Computed values

Within DFT-HSE06, anorpiment (As2S3) is found to have an electronic permittivity of 5.91, a refractive index of 2.43, a birefringence of 0.380, a reflectance below the gap of 0.174 and an electronic polarisability of 18.3 Å³ per formula unit. Experiment gives As2S3 (amorphous) a refractive index of 2.4 (fiber glass). Experiment gives As2S3 (orpiment, P21/c) a size of the birefringence of 0.62 (at 589 nm). Experiment gives As2S3 (phase not stated) an electronic permittivity of 7.5.
K4MnBr6 [R-3c] was studied in DFT-HSE06, where its electronic permittivity equals 2.80, its refractive index equals 1.67, its birefringence equals 0.004, its reflectance below the gap equals 0.063 and its electronic polarisability equals 31.2 Å³ per formula unit.
Within DFT-HSE06, Sr2CoIrO6 [P-1] is found to have an electronic permittivity of 6.64, a refractive index of 2.58, a birefringence of 0.205, a reflectance below the gap of 0.194 and an electronic polarisability of 19.2 Å³ per formula unit.
Cu2CdGeTe2S2 [C2] was studied in DFT-r2SCAN, where its electronic permittivity equals 11.3, its ionic permittivity equals 2.78, its refractive index equals 3.36, its birefringence equals 0.268, its reflectance below the gap equals 0.293 and its electronic polarisability equals 35.4 Å³ per formula unit.